r²SCAN gives monoclinic CaCoCuO6Sm (space group #8) (remark: 4f moments left out) a magnetic moment per atom of 0.0 μB/atom.
r²SCAN gives orthorhombic Ag2BaTe2 (space group #62) a magnetic moment per atom of 0.0 μB/atom.
r²SCAN gives orthorhombic CoLaSn2 (space group #63) a magnetic moment per atom of 0.0 μB/atom.
r2SCAN+rVV10 gives monoclinic PtSSe (space group #12) a magnetic moment per atom of 0.0 μB/atom.
r²SCAN predicts that cubic Pt5Y (space group #216) has a magnetic moment per atom of 0.0 μB/atom.
r2SCAN+rVV10 predicts that Na2Li2Cu4S5 (space group R-3m) has a magnetic moment per atom of 0.0 μB/atom.
r²SCAN gives Ta2W2Al11 (space group C2/m) a magnetic moment per atom of 0.0 μB/atom.
r²SCAN predicts that hexagonal CaN2Ta (space group #194) has a magnetic moment per atom of 0.0 μB/atom.
r²SCAN predicts that Li3P2 (space group Immm) has a magnetic moment per atom of 0.0 μB/atom.
r2SCAN+rVV10 gives Pb2O(SeO3) (space group C2/m) a magnetic moment per atom of 0.0 μB/atom.
r²SCAN gives cubic Fe3Pd (space group #225) a magnetic moment per atom of 2.3 μB/atom.
r2SCAN+rVV10 gives monoclinic dichromium trisulfide (Cr2S3) (space group #12) a magnetic moment per atom of 0.0 μB/atom.